Calculated properties

Q: What does DFT-LDA give for tetragonal (P42/nmc) HfO2 with C on 1.56% of the anion sites and compensating vacancies on 1.56% of the O sites (stress-free, Hf32CO62 cell) (remark: not checked against measurements; the tetragonal cell is distorted, and is tetragonal only on average)?
A: The short lattice constant of the pseudocubic cell is 5.019 angstrom, the b_pc (a_pc ≤ b_pc ≤ c_pc) is 5.047 angstrom and the longest pseudocubic axis is 5.096 angstrom.

Q: What does r2SCAN ΔSCF on HSE06 geometries give for an added N atom (bonded to 2 Ga at 1.91 to 1.95 Å, 1 Zn at 1.95 Å and 1 In at 2.17 Å; 2.2 Å into the amorphous InGaZnO4 from the interface) at an O vacancy with added N (charge -1; 2.2 Å into the amorphous InGaZnO4 from the interface) in a stack of model 2 of an amorphous SiO2 film on amorphous InGaZnO4 (remark: atoms' shifts narrowly missed their lab check; one small model of the interface; includes a wider rearrangement of the stack)?
A: The N 1s peak position (binding energy, amorphous InGaZnO4 VBM at zero, calibrated to one experimental peak) is 394.80 eV.

Q: What does HSE06-D3(BJ) on r2SCAN+rVV10 geometries give for an antiparallel bilayer of GaSe-type AlS on GaS in AbbA BaaB stacking (stacking listed bottom to top, anions in uppercase, layers strained to a common in-plane lattice constant) (remark: not checked against measurements)?
A: The potential step (top vacuum minus bottom vacuum) is 8.5 mV.

Task: estimate the HSE06 on r2SCAN geometries result for a Zn atom (bonded to 4 O; 3.98 Å from the defect) at interstitial H (charge -1; as a hydroxyl; nearest metals Ga at 2.4 Å, Zn at 2.5 Å, Ga at 2.7 Å, Zn at 2.8 Å and Ga at 2.9 Å) in amorphous Ga-Zn-O with Ga:Zn = 2:1 (remark: such values missed their lab check; a learned potential made the glass; metals trap two of the electrons; includes a lasting rearrangement of the glass; the sign means little, as η is near 1).
Answer: ⁶⁷Zn C_Q -15.7 MHz

Q: What does HSE06 on r2SCAN geometries give for an O atom (bonded to 4 In at 2.13 to 2.40 Å) in amorphous In-Zn-O with In:Zn = 2:1 (undefected host, quenched structure no. 7) (remark: such values missed their lab check; a learned potential made the glass)?
A: The C_Q(¹⁷O) is 2.21 MHz.

Q: What does r2SCAN on r2SCAN+rVV10 geometries give for a surface Al atom (bonded to 3 N, and to O of the adsorbate; 1.9 Å below the adsorbate-free surface's top heavy atom) beside reacted CO2 (turned into CH2NO2 (with NH2 from the slab, on Al)) on (0001) face of AlN with three quarters of its outermost aluminum atoms bound to NH2 and the remainder to NH3 (surface coverage 1.00 nm⁻²) (remark: the slab has an unscreened polarization field; other products may be lower)?
A: The ground-state Bader charge of Al is 2.43 e and the Bader charge on Al in the core-hole state, including the charge of the hole is 2.77 e.

Task: estimate the ωB97M-V/SMD//B3LYP-D4 result for the aqueous cleavage of the In-N bond of In(OH)F(H2O)-NHIn(OH)2(H2O) (a cluster model of InN) by HF with H3O⁺ (3 further explicit waters, etchant at 1 mol/L, its parts already together, a path on which the metal first binds the new group) (remark: this method missed its lab check; the metal has fewer neighbors than in many solids, so may react far more easily than its film; the metal may hold too few waters; ωB97M-V's barriers on metals are below measured ones; forms with a further bridge, which can be much lower, were left out).
Answer: solvation part of ΔG_act (continuum model, T = 25 °C) -22.6 kJ/mol, ZPE part of the Gibbs barrier (25 °C) -12.0 kJ/mol, thermal enthalpy contribution to the Gibbs free energy of activation at 25 °C 5.5 kJ/mol and entropy term (-TΔS) of the free energy barrier at 25 °C -11.4 kJ/mol

Task: estimate the HSE06-D3(BJ)//r2SCAN+rVV10 result for the reaction AlMe3 → AlMe2* + Me* (dissociative adsorption) on bare β-Si3N4(0001) (periodic cell with a 1.50 nm² cross section) (remark: not checked against measurements; other bonds change too).
Answer: reaction energy relative to the separated reactants -6.32 eV

Task: estimate the r2SCAN+rVV10 result for layered hexagonal (held flat) AlN with Mg on 8.33% of the cation sites and Sn on 8.33% of the cation sites (stress-free, one quasi-random Al40Mg4Sn4N48 cell).
Answer: effective coordination of Al atoms 4.5, average first-shell bond length of Al 1.949 angstrom, effective coordination of Mg atoms 4.8, average first-shell bond length of Mg 2.081 angstrom, effective coordination of Sn atoms 4.8 and average first-shell bond length of Sn 2.070 angstrom

Q: What does DFT (r2SCAN) give for a Si dangling bond (backed by two O and one Si) with added SH near the interface of SiO2 on Si(001) (model 2) (0.9 Å from interface 1 on the amorphous SiO2 side) (remark: one site in one model; shallow levels aren't counted; a lower structure may be missing; its depth differs with its charge)?
A: The stable defect charge state q from VBM to CBM of Si is 0.00 e.

Q: What does r2SCAN on r2SCAN+rVV10 geometries give for an N atom (bonded to N, and to 2 Ta of the surface) of intact adsorbed N2 on distorted form of the adsorbate-free c-TaN(100) surface (surface coverage 0.65 nm⁻²) (remark: the thin slab distorts; the surface is metastable, as it has a lower form)?
A: The ground-state Bader charge of N is -0.64 e, the Bader charge on N in the core-hole state, including the charge of the hole is -0.92 e and the adsorbate Bader electron gain in the core-hole state (overstates charge transfer) is 1.06.

Q: What does HSE06//r2SCAN+rVV10 give for the removal of one surface atom as H2O(g) on rearranged form of amorphous SiO2 with F, after adsorbing 4.1 HF per nm² (1.45 nm² cell) (remark: not checked against measurements; a rebuilt layer, which a real surface needn't reach; an upper bound; one patch of a glass that a learned potential made)?
A: The ΔE_rem (minimum over sites found, any ligands supplied by the surface) is 0.62 eV.

Q: What does r2SCAN+rVV10 on r2SCAN geometries give for a single Rh atom inserted into an amorphous SiCN:H network with 21 at.% H (E_F at midgap) (remark: not checked against measurements; the glass is a bond-switching model; no lower charge was tried; the guest binds to a flaw of the glass in some cells)?
A: The stable charge state q is -1 e.

Task: estimate the DFT (r2SCAN) result for cubic SrTiO3 (Pm-3m) with Hf/(Hf+Ti) = 12.5% (2.1×10²¹ cm⁻³) (neutral dopants arranged periodically, fixed undoped r2SCAN cell, without spin-orbit interaction) (remark: not checked against measurements; forms that distort the whole host were lower).
Answer: Ω_cell × rms electron–dopant matrix element M_kk′ for k and k′ 0.80 Å⁻¹ apart at 0.09 eV from the band edge 82 eV Å³

Q: What does HSE06 ΔSCF on r2SCAN+rVV10 geometries give for a surface O atom (bonded to H and In, and to Al of the adsorbate; 0.7 Å above the adsorbate-free surface's top heavy atom) beside the adsorbed product of the step O-H* + O-AlCl2* → (O)2AlCl* + HCl (earlier: AlCl3 monomer binds at O-H and loses Cl as HCl) on am-InGaZnO4 with a surface OH concentration of 6.9 per nm² (surface coverage 0.86 nm⁻²) (remark: its lab check passed, but had no case like this; one small patch, and a learned potential made the glass; the surface is metastable, as it has a lower form; the product may have lower forms)?
A: The O 1s BE (vs. E_vac of the adsorbate-free surface, one-point calibration to experiment) is 536.67 eV and the E_B(O 1s) − E_B(substrate O 1s) is 2.13 eV.

Task: estimate the RPBE on rescaled rev-vdW-DF2 geometries result for F in-diffusion at Si-terminated IrSi(011) (b < a < c, 1.3 × 10¹⁴ cm⁻² F, initial state the most stable surface site, final state the most stable site up to 2.15 Å deep) (remark: not checked against measurements; the saddle leads to a state with a displaced host atom).
Answer: overall classical barrier height (ZPE excluded) 5.79 eV

Q: What does transition-state theory on RPBE with r2SCAN+rVV10's prefactor give for a single cobalt adatom on Al(111) whose surface layer is a quarter In (remark: not checked against measurements; the adatom is metastable, as it's lower once it enters or rearranges the surface; functionals disagree on its spin; the added element's arrangement is assumed)?
A: The k_hop per path along the easiest direction (T = 25 °C) is 0.13 s⁻¹, the k_hop per path along the easiest direction (T = 100 °C) is 66 s⁻¹, the k_hop per path along the easiest direction (T = 250 °C) is 79000 s⁻¹ and the k_hop per path along the easiest direction (T = 400 °C) is 4e+06 s⁻¹.

Task: estimate the RPBE ΔSCF on r2SCAN+rVV10 geometries result for a C atom (bonded to 3 H and Al; one of 2 alike) of intact adsorbed AlMe2(OiPr) on clean Cu(111) (surface coverage 0.67 nm⁻²) (remark: its lab check passed, but had no case like this).
Answer: C 1s core-level binding energy (CLBE, Fermi-level reference, aligned to one measured peak) 282.92 eV

Task: estimate the HSE06-D3(BJ)//r2SCAN+rVV10 result for the etch step (*Ge)(*GeH)GeF2 + H2O(g) → (*Ge)GeF2(OH) + *GeH2 (H2O breaking the Ge-Ge chain bond; once the site has reacted with 1 HF) on Ge(110) surface with each topmost Ge atom bonded to one H atom (periodic slab with a lateral area of 1.36 nm²) (remark: r2SCAN+rVV10 missed its lab check on barriers).
Answer: E_a (from the adsorbed state) 1.64 eV, relative TS energy (separated reactants = 0) 1.37 eV and reverse barrier height 0.91 eV

Q: What does DD-PBE0 on HSE06 geometries give for Co_Hf in HZO in #7 (polar orthorhombic phase, Hf and Zr in alternate (001) planes, charge -2, spin 3/2, about C1 symmetry, nucleus: O with 1 Hf at 2.09 Å, 2 Zr at 2.11 to 2.19 Å and 1 Co at 2.26 Å, 2.26 Å from the atom with the most spin)?
A: The ¹⁷O isotropic hyperfine coupling constant is -9.06 MHz, the ¹⁷O anisotropic HFCC A_aniso (A∥ = A_iso + 2A_aniso) is -2.41 MHz and the atomic spin population (Voronoi partitioning) is 0.030 electrons.

Task: estimate the hybrid DFT (HSE06) result for interstitial H near the interface of SiO2 on Si0.75Ge0.25(001) strained to Si (0.9 Å into the amorphous SiO2 from interface 2, bonded to 1 O at charge +1, bonded to 1 Si at charge -1) (remark: one site in one model; its rebonding leaves an atom further out short of a bond; a lower state of another sort isn't counted; this method missed its lab check).
Answer: effective correlation energy U_eff at charge state 0 0.03 eV

Q: What does DD-PBE0 on HSE06 geometries give for the (Sr_La + F_O) complex in A-lanthanum oxide (q = +1, S = 1/2, 6-fold coordinated O site with a mean La–O distance of 2.73 Å, approximate C1 symmetry) (remark: a lower, rearranged state exists)?
A: The total spin population on the F atoms is 0.00 electrons, the total spin population on the La atoms is -0.01 electrons, the total spin population on the O atoms is 1.01 electrons and the total spin population on the Sr atoms is 0.00 electrons.

Q: What does hybrid DFT (HSE06) give for a vanadium-on-Si substitution next to a Cl-on-C substitution in 4H-silicon carbide (4H polytype, charge -1, spin 3/2, on the hexagonal site of C and the hexagonal site of Si, about Cs symmetry, nucleus: C with 4 Si at 1.87 to 1.89 Å, 3.3 Å from the atom with the most spin)?
A: The smallest-magnitude principal value of the ¹³C hyperfine tensor is 5.10 MHz, the middle principal component of the carbon-13 HFC tensor (ordered by magnitude) is 5.15 MHz, the ¹³C hyperfine tensor eigenvalue with the largest absolute value is 8.41 MHz and the core contribution to A_iso(¹³C) is -0.51 MHz.

Task: estimate the r2SCAN on HSE06 geometries result for the (F_O + Al_Ti) complex in rutile titanium dioxide (q = -1, S = 1/2, approximately C1 symmetry).
Answer: total spin population on the Al atoms 0.00 electrons, total spin population on the F atoms 0.00 electrons, total spin population on the O atoms 0.01 electrons and total spin population on the Ti atoms 0.99 electrons

Q: What does PBEsol on r2SCAN geometries give for migration of the Cd interstitial in cubic niobium carbide in #225 (remark: not checked against measurements; the ideal crystal is unstable in this method)?
A: The 3D migration barrier is 3.89 eV, the solution energy at the highest saddle point, relative to bulk Cd is 13.69 eV, the energy of the true interstitial relative to the lowest-energy configuration, in which it occupies a host site is 2.15 eV and the interstitial migration energy E_m along a path that never takes a substitutional site is 1.74 eV.

Q: What does RPBE//rev-vdW-DF2 give for the reaction CHCCHCHCHCC* → CCCHCHCHCC* + H* on Rh(100)?
A: The energy barrier for the surface reaction from the adsorbed initial state is 0.98 eV.

Task: estimate the CCSD(T)//ωB97X-D3(BJ) result for the gas-phase protolysis NbCl5 + CH3CH2OH → Nb(CH3CH2O)Cl4 + HCl (remark: the same calculation in ωB97M-V missed its lab check on activation energies; its basis overbinds saddles with such heavy atoms, so the barrier is probably too low).
Answer: ΔH‡(298 K) relative to separated reactants on the singlet surface -11.6 kJ/mol

Q: What does hybrid DFT (HSE06) give for a near-interface O vacancy complexed with 2 H atoms at a-SiO2/β-Ga2O3(-201) (at a depth of 1.0 Å inside the β-Ga2O3, measured from interface 1) (remark: one site in one model; includes a wider rearrangement of the stack; its depth differs with its charge; not checked against measurements)?
A: The energy released on binding 2 free H atoms at constant charge +2 is 5.24 eV and the energy released on binding 2 free H atoms at constant charge +1 is 5.21 eV.

Task: estimate the DFT (r2SCAN) result for interstitial F at the coincidence interface of Si-terminated NiSi2(111) with O-terminated α-quartz SiO2(0001) (one impurity atom per 0.88 nm², near-coincidence match of 7:4 surface cells, in-plane rotation 19.1°, misfit accommodated by straining SiO2 2.4% and 2.4%) (remark: not checked against measurements; an idealized interface, with no sites tried inside the SiO2; the partner has distorted; the conductor would break within itself first; the bare oxygen-rich face may have a lower form).
Answer: surface segregation energy of an interstitial solute from bulk NiSi2 onto the NiSi2 fracture surface (< 0 when bound) -4.19 eV

Task: estimate the harmonic transition-state theory on rev-vdW-DF2 result for H loss from SiH2I2* to give SiHI2* and H* on the Si-terminated (10-12) facet of NbSi2 already carrying 5.2 I adatoms per nm² (simulation cell of 1.53 nm² in the surface plane) (remark: this method missed its lab check on clean surfaces' barriers; the surface itself rearranges).
Answer: log10 k_f(200 °C) in s⁻¹ 5.5, log10 k_f(300 °C) in s⁻¹ 6.7, log10 k_f(400 °C) in s⁻¹ 7.5 and log10 of the backward rate constant in site⁻¹ s⁻¹ at 300 °C and unit coverages 5.3

Q: What does RPBE//rev-vdW-DF2 give for the reaction SiHCl3* → SiHCl2* + Cl* on Si-terminated C54-TiSi2(111) precovered with 8.8 Si per nm² (1.36 nm² cell) (remark: not checked against measurements)?
A: The surface reaction energy ΔE, each adsorbate in its own cell is -0.38 eV.

Q: What does DFT (PBEsol) give for CaTiO3 perovskite, 2 Ca replaced by K and 2 Ti replaced by Nb, 8 formula units (Cc (No. 9), one stress-free SQS cell, pseudocubic setting with a ≤ b ≤ c) (remark: not checked against measurements; the perovskite cell's tilts and polarity may come from its cation order)?
A: The max(abs(α − 90°), abs(β − 90°), abs(γ − 90°)) is 0.1 degrees.